DFT results

compound  method  remark  formation energy with Ti(s), HI(g) and H₂(g) as reference states [eV]
TiI₂* on Si/Ti-terminated Ti₅Si₃(0001)  r²SCAN+rVV10//rev-vdW-DF2  the same calculation in rev-vdW-DF2 missed its lab check; run without spin, with rev-vdW-DF2's change with spin added; some starts fell apart, so it may be short-lived  -5.21